First-principles data

At the HSE06 level, Zn4Be6Ge3Si7N20 [Pc] shows an assured density-of-states mass of the electrons in HSE06 of 0.39 mₑ and a least vertical distance from the electrons' band to the next, near its edge, in HSE06, up to 5 eV of 0.15 eV.